DFT results

| Formula | Case | Method | Result |
|---|---|---|---|
| gas-phase ligand-exchange TS for WO₂Cl₂ + SiF₄ → WO₂ClF + SiClF₃ | singlet path | ωB97X-D3(BJ) | length of the developing silicon–chlorine bond 2.31 angstrom; Mayer bond order (MBO) of the Si–Cl bond being formed 0.67 |
| intermediate in the aqueous cleavage of the Si-Cl bond of Si(SiH3)3-Cl (a cluster model of silicon after a halogen's etch) by OH⁻ | 4 further explicit waters, etchant at 1 mol/L, associative path; at this point: adduct | B3LYP-D4/C-PCM | interatomic distance r(Si-Cl) for the bond to the departing group 2.690 angstrom; silicon–oxygen distance in the new bond 1.831 angstrom; entering group–reaction centre–leaving group bond angle 178 ° |
| transition state of the gas-phase addition Ta((CH3)3CN)(N(CH3)2)3 + SiH2Cl2 → Ta(SiH2ClNC(CH3)3)(N(CH3)2)3Cl | singlet path, step 1 of 2 | ωB97X-D3(BJ) | length of the Si–Cl bond that is cleaved in the reaction 2.07 angstrom; Mayer bond order of the reaction's scissile Si–Cl bond 1.03; separation of the tantalum and chlorine atoms between which the reaction forms a bond 3.09 angstrom; MBO(Ta–Cl) for the bond formed during the reaction 0.17; separation of the silicon and nitrogen atoms between which the reaction forms a bond 2.64 angstrom; MBO(Si–N) for the bond formed during the reaction 0.19 |
| initial complex formed between SiHCl₃ and GeH₂ in the gas phase en route to the insertion product GeH₂ClSiHCl₂ | singlet | ωB97X-D3(BJ) | length of the Si–Cl bond that is cleaved in the reaction 2.06 angstrom; Mayer bond order of the reaction's scissile Si–Cl bond 1.05; separation of the silicon and germanium atoms between which the reaction forms a bond 3.58 angstrom; MBO(Si–Ge) for the bond formed during the reaction 0.06; separation of the germanium and chlorine atoms between which the reaction forms a bond 2.69 angstrom; MBO(Ge–Cl) for the bond formed during the reaction 0.26 |
| reactant complex of the gas-phase ligand exchange RhCl3 + Si(CH3)3(N(CH3)2) → Rh(N(CH3)2)Cl2 + SiCl(CH3)3 | singlet | ωB97X-D3(BJ) | separation of the silicon and chlorine atoms between which the reaction forms a bond 3.57 angstrom; MBO(Si–Cl) for the bond formed during the reaction 0.03 |